DFT results

1. ZnHgCa<sub>2</sub>Te<sub>4</sub> in R3m, no. 160: DFT (r2SCAN) volumetric mass density 4.728 g cm⁻³, nearest-neighbor distance averaged over all atoms 2.849 Å, a-axis lattice constant 4.660 Å, lattice constant c 47.98 Å, d<sub>avg</sub> (Te site to first-shell neighbours) 2.892 Å